Calculated properties

formula	space group	method	remark	net magnetic moment [μB per atom]
tetragonal Tb2Ni2Sn	P4/mbm	r²SCAN+rVV10	4f moments left out	0.00
monoclinic NiVO4	C2/m	r2SCAN meta-GGA	the magnetic order is undecided	0.17
monoclinic ScSb5	P2_1/m	r2SCAN meta-GGA	-	0.00
Sc16Co24Ir7Ag	C2/m	r2SCAN meta-GGA	-	0.00
trigonal InSnSe3	P-31m	r²SCAN+rVV10	-	0.00
tetragonal LaRuGa3	I4mm	r²SCAN+rVV10	-	0.00
monoclinic BaTbAgS3	C2/m	r2SCAN meta-GGA	4f moments left out	0.00
hexagonal SrZnOSe	P6_3mc	r²SCAN+rVV10	-	0.00
benitoite (BaTiSi3O9)	-	r2SCAN meta-GGA	-	0.00
γ-Ti3O5	C2/c	r²SCAN+U	the magnetic order is undecided	0.25
trigonal BaRh	P-3m1	r2SCAN meta-GGA	-	0.35
orthorhombic BaCaSn2	Cmcm	r2SCAN meta-GGA	-	0.00
trigonal LiYAg2Sb2	P-3m1	r2SCAN meta-GGA	-	0.00
orthorhombic ZrTi2S	Cmcm	r2SCAN meta-GGA	-	0.00
triclinic Na4TeO5	P-1	r²SCAN+rVV10	-	0.00
orthorhombic CaRhCu	Imma	r²SCAN+rVV10	-	0.00